Computed values

[PET-MAD-S 1.6 (machine-learned potential)] ZnSnN2 (P-6m2), +1% uniaxial strain along [1-100]: ΔE vs. the undeformed cell = 0.477 meV per atom, uniaxial stress (tension positive) = 1.323 GPa
[PBEsol] MnFeCo₃Ni₃ (R-3m), ε_biax = +1.5% in the (0001) plane, all other strains zero (remark: doubtful): ΔE vs. the undeformed cell = 6.909 meV per atom
[PBE+D3(BJ)] In₈Te₃Se₃S₂ (P3m1), -1.2% [1-100] uniaxial strain: ΔE vs. the undeformed cell = 0.712 meV per atom, uniaxial stress (tension positive) = -0.604 GPa
[CHGNet 0.3.0 (machine-learned potential)] rocksalt LaAs, (001) in-plane biaxial strain of -2.4%: ΔE vs. the undeformed cell = 8.871 meV per atom, average of the two in-plane principal stresses (tension taken as positive) = -2.276 GPa
[r2SCAN] HfZrTi₂O₈ (C222), ε_biax = +2% in the (100) plane, all other strains zero: ΔE vs. the undeformed cell = 11.96 meV per atom, average of the two in-plane principal stresses (tension taken as positive) = 7.612 GPa
[PBEsol] Pt4Pd3NiSi8 (Pm), +1% biaxial strain in the (001) plane (remark: doubtful): ΔE vs. the undeformed cell = 2.607 meV per atom
[PBE+D3(BJ)] Bi₃Te₂Se (P3m1), (0001) in-plane biaxial strain of -1.6%: ΔE vs. the undeformed cell = 3.566 meV per atom, average of the two in-plane principal stresses (tension taken as positive) = -1.125 GPa
[LDA] Zr₂Br₃Cl₅ (P1), (001) in-plane biaxial strain of +2%: ΔE vs. the undeformed cell = 2.069 meV per atom, average of the two in-plane principal stresses (tension taken as positive) = 0.581 GPa
[PET-MAD-S 1.6 (machine-learned potential)] Re3B (Cmcm), -1.5% uniaxial strain along [100]: ΔE vs. the undeformed cell = 2.859 meV per atom, uniaxial stress (tension positive) = -4.972 GPa
[PBEsol] ZrTiSn₂S₈ (C2/m), ε_biax = -3.6% in the (001) plane, all other strains zero: ΔE vs. the undeformed cell = 22.44 meV per atom, average of the two in-plane principal stresses (tension taken as positive) = -4.568 GPa
[PET-MAD-S 1.6+D3(BJ) (machine-learned potential)] Zn5SSe4 (R3m), +0.5% biaxial strain in the (0001) plane: ΔE vs. the undeformed cell = 0.445 meV per atom, average of the two in-plane principal stresses (tension taken as positive) = 0.662 GPa
[MACE-MPA-0 (machine-learned potential)] LiInHf₂O₆ (R3), -2% [0001] uniaxial strain: ΔE vs. the undeformed cell = 2.358 meV per atom, uniaxial stress (tension positive) = -3.014 GPa
[RPBE] CuAu-ordered GaAlN₂, (001) in-plane biaxial strain of -2%: ΔE vs. the undeformed cell = 7.566 meV per atom, average of the two in-plane principal stresses (tension taken as positive) = -5.487 GPa
[PET-OMAD-S (machine-learned potential)] CoNi₂Si₆ (I4/mmm), shear strain of +6.75% between the [001] and [100] directions: ΔE vs. the undeformed cell = 15.66 meV per atom, shearing stress = 5.805 GPa
[PET-MAD-S 1.6+D3(BJ) (machine-learned potential)] WMo₃S₆Se₂ (Pmm2), shear strain of +2.4% between the [100] and [001] directions: ΔE vs. the undeformed cell = 2.674 meV per atom, shearing stress = 1.968 GPa
[CHGNet 0.3.0 (machine-learned potential)] PbSrTi₂O₆ (P4/mmm), shear strain of +4.5% between the [110] and [001] directions: ΔE vs. the undeformed cell = 4.662 meV per atom, shearing stress = 3.129 GPa